| Formula | Symmetry | Theory | Calculated energy band gap [eV] |
|---|---|---|---|
| La2Pd4ScSn3 | P-4m2 | r2SCAN | 0.00 |
| Eu2H6Mg | P-3m1 | HSE06 | 1.73 |
| F4Po | I41/amd | r2SCAN | 4.77 |
| Ba4GaSb | Pnma | HSE06 | 0.00 |
| Sr2CoTeO6 | P-1 | HSE06 | 3.23 |
| Fe3P8Pt | P2/m | HSE06 | 0.00 |
| Li2S6Sn3Zr | C2/m | HSE06 | 1.28 |
| ZrPtAuIn | F-43m | r2SCAN | 0.00 |